First-principles data

Bi(C₂H₈N₂)(H₂O)₅³⁺ (aq), distorted pentagonal bipyramidal, singlet, ligand bound by 2 amine N; ligand, in any protonation state: ethylenediamine / B3LYP-D4/C-PCM with no outer waters / shortest bond length from Bi to the ligand's amine N: 2.394 Å / longest bond length from Bi to the ligand's amine N: 2.417 Å / minimum Bi–O(H2O) bond distance: 2.473 angstrom / greatest bismuth–oxygen bond length to an aqua ligand: 2.670 angstrom